Calculated properties

Formula; Space group; Method; Remark; Highest zone-center phonon [cm⁻¹]
ZnHfAs2; R-3m, rhombohedral; DFT-PBEsol; without LO-TO splitting; 197
ZrNiSi2; P4/nmm, tetragonal; PET-OMAD-S (machine-learned potential); without LO-TO splitting; 386